Simulation summary

Compound & System & Method & Remark & E_seg relative to a substitutional site in bulk Cu (negative if bound) [eV] \\
\hline
Ti at the Σ19(331)[1-10] STGB in fcc Cu & substituting for Cu 3.5 Å from the boundary plane, one solute atom per 1.11 nm² & r2SCAN meta-GGA & this method missed its lab check & 0.07 \\